Simulation summary

Compound; Symmetry; System; Functional; Volume per atom [A^3/atom]
In2Ni3; #164; -; LDA; 14.8
CoGeNiSi3; #160; -; r2SCAN-L; 13.4
Ba2Lu2O5; P4/mmm; at 20 GPa; HSE06; 14.9
BiNiO3; #221; -; PBEsol; 10.7
F5GaSn; #71; -; r2SCAN; 15.8
CsF6KS; #149; -; PBEsol; 21.3
quaternary Heusler CoCrFeGe; #216; -; LDA; 10.9
Zr3NbMg2C2; P3m1; P3m1 order with 17% unlike pairs; r2SCAN; 18.3
AlFeGa; #107; -; HSE06; 12.5
C6CoCs2N6Na; #225; -; PBEsol; 19.9
ordered Hf0.5Zr0.5Si2C3; #8; biaxially strained by -1% in the (001) plane; SevenNet-l3i5 (machine-learned potential); 11.9
AlGaNiY; #36; -; HSE06; 17.4